DFT results

Formula  Symmetry  Case  Theory  Bader charge on Ag for defect charge state q = -4 [e]
hexagonal La2O3  P-3m1  Ag on La's site  r2SCAN  -0.50